compound  symmetry  method  average volume per atom [Å³/atom]
Ge<sub>2</sub>SeTe  #166  DFT (PBE)  24.9